HSE06 run on TiMoAlC (P63mc), (11-20) surface, 7.5 Å film finished: near-Fermi-level density of states (DOS, window half-width ≈ 0.2 eV) = 0.332 states/eV per atom
HISS run on trigonal NbWSi2C4(11-20) surface (#156), 4.7 Å film finished: near-Fermi-level density of states (DOS, window half-width ≈ 0.2 eV) = 0.132 states/eV per atom
PBEsol run on Pd8Te (I4/mmm), (100) surface, 8.3 Å film finished: near-Fermi-level density of states (DOS, window half-width ≈ 0.2 eV) = 1.238 states/eV per atom
r2SCAN run on VFe2Pt3, (110) film, about 8 Å thick ({110} on the underlying tetragonal axes), with Os for the outermost Fe (remark: doubtful) finished: near-Fermi-level density of states (DOS, window half-width ≈ 0.2 eV) = 0.778 states/eV per atom, spin polarization near the Fermi level = -0.72 %, largest on-site spin moment = 3.273 μ_B